Calculated properties

According to HSE12s, a film with its surfaces parallel to the (100) planes of LaAuGaAl$_2$ (~9 Å thick ({100} of the parent tetragonal lattice), outermost Al replaced by Zn) has an electronic density of states near the Fermi level (within about 0.2 eV) of 0.473 states/eV per atom.
At the r2SCAN level, the (001) surface of La2Au (space group Pnma) (4.7 Å film) shows an electronic density of states near the Fermi level (within about 0.2 eV) of 1.560 states/eV per atom.
According to PBEsol, the (10-11) surface of Fe2O3 (space group R-3c) (5.8 Å film) has an electronic density of states near the Fermi level (within about 0.2 eV) of 0.782 states/eV per atom, a spin polarization near E$_F$ of -48.97 % and a max. atomic spin moment m$_s$ of 2.416 μ_B.
According to r2SCAN+D3(BJ), an Y$_2$Rh$_2$Zn(010) slab (space group Immm) (t$_{film}$ = 5.8 Å) (remark: doubtful) has an electronic density of states near the Fermi level (within about 0.2 eV) of 0.480 states/eV per atom.
At the PBEsol level, a LaMn$_2$GeSi(100) slab (space group I4mm) (t$_{film}$ = 8.0 Å) shows an electronic density of states near the Fermi level (within about 0.2 eV) of 0.818 states/eV per atom, a spin polarization near E$_F$ of -14.33 % and a max. atomic spin moment m$_s$ of 2.593 μ_B.
At the BEEF-vdW level, the (010) face of iridium monosilicide (IrSi) (space group P2$_1$/c) (t$_{film}$ = 15.9 Å) shows an electronic density of states near the Fermi level (within about 0.2 eV) of 0.242 states/eV per atom.
At the PBEsol level, Pd$_2$Au$_5$Ag$_2$ (space group C2/m) shows an electronic density of states near the Fermi level (within about 0.2 eV) of 0.324 states/eV per atom, a shear modulus (VRH average) of 39.65 GPa, an E$_{VRH}$ of 110.3 GPa, a Poisson's ratio ν$_H$ in the Hill approximation of 0.391, a polycrystalline longitudinal sound velocity of 3.721 km/s and a polycrystalline shear wave velocity of 1.574 km/s.
According to r2SCAN, ZrPt$_2$Si$_2$ (space group P4/nmm) has an electronic density of states near the Fermi level (within about 0.2 eV) of 0.382 states/eV per atom.
At the HSE06 level, a film with its surfaces parallel to the (110) planes of YSc$_2$Ni$_3$ (~9 Å thick, outermost Sc replaced by Ti) shows an electronic density of states near the Fermi level (within about 0.2 eV) of 0.585 states/eV per atom.
According to PBEsol, a BaUTe$_4$(110) slab (space group C2/m) (t$_{film}$ = 11.1 Å) has an electronic density of states near the Fermi level (within about 0.2 eV) of 1.080 states/eV per atom, a spin polarization near E$_F$ of 99.96 % and a max. atomic spin moment m$_s$ of 2.164 μ_B.
According to HSE06, L12 TmAl$_3$ has an electronic density of states near the Fermi level (within about 0.2 eV) of 0.403 states/eV per atom, a spin polarization near E$_F$ of -36.29 % and a max. atomic spin moment m$_s$ of 1.149 μ_B.
At the PBEsol level, Sc$_3$Mo$_4$ (space group I4/mmm) shows an electronic density of states near the Fermi level (within about 0.2 eV) of 0.982 states/eV per atom, a shear modulus (VRH average) of 59.92 GPa, an E$_{VRH}$ of 153.1 GPa, a C$_{11}$ of 272.0 GPa, a C$_{12}$ of 63.25 GPa and a C$_{13}$ of 64.50 GPa.
At the LDA level, a Cs$_2$BiF$_6$(111) slab (space group Fm$\bar{3}$m) (t$_{film}$ = 21.5 Å) (remark: doubtful: the average over energy may be far from the value at the Fermi level itself, and can even change the other way) shows an electronic density of states near the Fermi level (within about 0.2 eV) of 0.544 states/eV per atom.
According to optB86b-vdW, the (10-10) surface of YPd2Sn (space group P63/mmc) (11.8 Å film) has an electronic density of states near the Fermi level (within about 0.2 eV) of 0.508 states/eV per atom.
According to HSE06, a Ta$_6$Zn$_7$(10$\bar{1}$1) slab (space group R$\bar{3}$m) (t$_{film}$ = 8.5 Å) has an electronic density of states near the Fermi level (within about 0.2 eV) of 0.691 states/eV per atom.
According to r2SCAN+rVV10, a Cr$_2$RhN(11$\bar{2}$0) slab (space group R3m) (t$_{film}$ = 6.7 Å) has an electronic density of states near the Fermi level (within about 0.2 eV) of 0.792 states/eV per atom, a spin polarization near E$_F$ of 42.01 % and a max. atomic spin moment m$_s$ of 2.962 μ_B.